Computed values

Task: estimate the r²SCAN+rVV10 result for a parallel bilayer of GaSe in AbbA AbbA stacking (under a vertical pressure of 4 GPa, sites lettered from the bottom, anions in capitals) (remark: not checked against measurements).
Answer: energy (enthalpy) relative to AbbA BccB stacking 255.27 meV per unit cell and interlayer spacing between the facing atomic planes 3.455 Å

Q: What does r²SCAN+rVV10 give for a parallel bilayer of GaS in AbbA AbbA stacking (under a vertical pressure of 4 GPa, sites lettered from the bottom, anions in capitals) (remark: not checked against measurements)?
A: The energy (enthalpy) relative to AbbA BccB stacking is 225.62 meV per unit cell and the interlayer spacing between the facing atomic planes is 3.346 Å.